First-principles data

LaMoN3 [#40] by HSE06 (remark: without LO-TO splitting) -> ω_max(Γ) 963 cm-1
TlBr2I [#194] by PBEsol (remark: without LO-TO splitting) -> ω_max(Γ) 205 cm-1
Mg4ZnS2Se3 [#44], (001) plane strained biaxially by +1.5% by r2SCAN (remark: without LO-TO splitting) -> ω_max(Γ) 365 cm-1
Ta2WCN2 [#38] by PBEsol (remark: without LO-TO splitting) -> ω_max(Γ) 681 cm-1
BaBi2ZrO6 [#148], at 4.5 GPa by r2SCAN (remark: without LO-TO splitting) -> ω_max(Γ) 669 cm-1
Hf2Nb5 [#166] by MACE-MPA-0 (machine-learned potential) (remark: without LO-TO splitting) -> ω_max(Γ) 171 cm-1
K4Na2AsP [#187] by HSE06 (remark: without LO-TO splitting) -> ω_max(Γ) 170 cm-1
BaNb2O6 [#12], -1.6% strain applied along the [001] axis by HISS+SOC (remark: without LO-TO splitting) -> ω_max(Γ) 906 cm-1
GaAlPAs [#160], -3% strain applied along the [0001] axis by PET-MAD-S 1.6+D3(BJ) (machine-learned potential) (remark: without LO-TO splitting) -> ω_max(Γ) 451 cm-1
Zr2RuAl3 [#166] by HSE06 (remark: without LO-TO splitting) -> ω_max(Γ) 459 cm-1
BaMnAs [#129] by PBEsol (remark: without LO-TO splitting) -> ω_max(Γ) 297 cm-1
CdI2-type NiO2, [11-20], [0001] shear strain component = +3% by rVV10 (remark: doubtful: it relaxed to a cell whose proportions differ from the given one's by over 8%; without LO-TO splitting) -> ω_max(Γ) 617 cm-1